Calculated properties

Compound & System & Functional & Result \\
\hline
CH3CH2OH(ads) → CH3CHOH(ads) + H(ads) on Ir(111) at a PF3 precoverage of 2.9 nm⁻² & supercell area of 1.03 nm² & RPBE//rev-vdW-DF2 & activation energy from the adsorbed reactant 0.88 eV; reverse Ea relative to isolated adsorbed products 0.77 eV; coverage-induced shift of the transition-state energy from its clean-surface value, both relative to the gas phase 0.13 eV \\
AlH3Cl(a) → AlH3(a) + Cl(a) on the Al-terminated (100) face of NiAl & - & RPBE//rev-vdW-DF2 & activation energy from the adsorbed reactant 0.46 eV \\